DFT results

HSEsol predicts that SrAg2GeS4 [I222] has a median energy of optical transitions of 6.480 eV.
optB88-vdW predicts that a (11-20) slab of scandium nitride (Sc2N) [P6_3mc, hexagonal] (9.6 Å thick) (remark: doubtful: it includes the strain energy of another functional's geometry) has a surface energy γ of 1.90 J/m2.
DFT (r2SCAN) predicts that an As_P center in Y2PTe [R-3m, rhombohedral] (25% As-doped) has a lattice parameter a of 4.145 Å, a unit cell dimension c of 21.15 Å, an average distance from the dopant site to its 6 nearest neighbors of 2.856 Å and a ΔV/V (per-atom volumes) of 1.029 %.
DFT (PBEsol) predicts that a Sb_Ge^0 center in V6GeSb [Pm-3, cubic] (32 atoms per supercell) has a density of states within about 0.4 eV of the Fermi energy of 1.055 states/eV per atom.
DFT (PBEsol) gives a (010) slab of mercury indium lead chloride (HgIn2PbCl4) [C2/m, monoclinic] (10.8 Å thick) an ionization energy of 4.90 eV.
DFT (r2SCAN) predicts that a Sb_Fe center in barium lanthanum iron sulfide (BaLa2FeS5) [I4/mcm, tetragonal] (1-in-4 replacement) has a ΔE_sub of 2.75 eV.
DFT (r2SCAN) predicts that a (001) slab of tantalum niobium germanide (TaNb2Ge6) [C222, orthorhombic] (20.2 Å thick) has a work function φ of 4.32 eV.
DFT (r2SCAN) gives a Ga_Au center in titanium gold hydride (Ti3AuH3) [Pm-3n, cubic] (1-in-4 replacement) a lattice parameter a of 5.265 Å, an average distance from the dopant site to its 24 nearest neighbors of 2.937 Å and a ΔV/V (per-atom volumes) of -0.229 %.
PET-MAD-S 1.6 (machine-learned potential) predicts that a H_i^0 center in Rh (rhodium) [Fm-3m, cubic] (supercell size: 27 atoms, reference: pure elements) has a defect formation enthalpy ΔH_f of 0.29 eV.
r2SCAN+SOC gives a neutral Ti-on-Pd antisite (14-fold site) in Ti3Pd4 [R-3] (28-atom cell) a density of states within about 0.4 eV of the Fermi energy of 1.049 states/eV per atom.
DFT (PBEsol) predicts that the (100) surface of KCdAs [P4/nmm] (11.3 Å film) has a theoretical bandgap energy of 0.17 eV.
hybrid DFT (HSE06) predicts that a Pb_Mg center in bridgmanite (magnesium metasilicate) (1-in-8 replacement) has a lattice parameter a of 4.972 Å, a b-axis lattice constant of 6.981 Å, a unit cell dimension c of 4.865 Å, an average distance from the dopant site to its 8 nearest neighbors of 2.426 Å and a ΔV/V (per-atom volumes) of 4.446 %.
r2SCAN+SOC gives a (001) slab of zirconium zinc nitride (Zr2ZnN) [Cmcm, orthorhombic] (8.8 Å thick) (remark: doubtful: it includes the strain energy of another functional's geometry) a surface energy γ of 1.71 J/m2.
hybrid DFT (HSE06) predicts that a La_Mo center in δ1-molybdenum mononitride (5.56% La-doped) (remark: doubtful: the cell isn't fully relaxed) has a density of states within about 0.4 eV of the Fermi energy of 0.338 states/eV per atom.
DFT (r2SCAN) gives the (110) surface of VMn2Zn [P4/mmm] (6.2 Å film) (remark: doubtful) a surface energy γ of 1.78 J/m2.
DFT (r2SCAN) gives Cd substituting for In (next to 2 Ga and 10 In) in In6Ga [C2/m] (1 in 24) a density of states within about 0.4 eV of the Fermi energy of 0.373 states/eV per atom.
vdW-DF3-opt1 predicts that a (11-20) thin film of Sc4PdZnGa2 intermetallic (slab thickness ca. 9 Å, Miller indices {110} referred to the underlying cubic lattice) has a density of states within about 0.2 eV of the Fermi energy of 0.878 states/eV per atom.
hybrid DFT (HSE06) predicts that a (010) slab of palladium platinum germanide (Pd2PtGe2) [Cmc2_1, orthorhombic] (13.6 Å thick) has a work function φ of 4.56 eV.
hybrid DFT (HSE06) predicts that a Sb_Si center in Ag4SiO4 (silver orthosilicate) [P4_2/n, tetragonal] (1-in-4 replacement) (remark: doubtful) has a theoretical width of the largest electronic gap close to E_F of 1.139 eV.
HSE03 gives CoPd5 intermetallic [Cmmm, orthorhombic] a theoretical bandgap energy of 0.00 eV.
hybrid DFT (HSE06) gives the (100) surface of Cd2Zn3SSe4 [C2] (9.1 Å film) an electron affinity χ of 4.10 eV.
PET-OMAD-S (machine-learned potential) gives a (101) slab of SrCu4Sn2 intermetallic [I4/mcm, tetragonal] (5.6 Å thick) a surface energy γ of 0.93 J/m2.
DFT (r2SCAN) predicts that a neutral Au-on-Zr antisite in ZrRuAu2 [P4/mmm] (32-atom cell, from the pure elements) has a defect formation enthalpy ΔH_f of 3.21 eV.
SCAN+rVV10 predicts that calcium carbide (CaC12) [P6/mmm, hexagonal] (remark: doubtful: it includes the strain energy of another functional's geometry) has a formation energy of -0.08 eV per atom.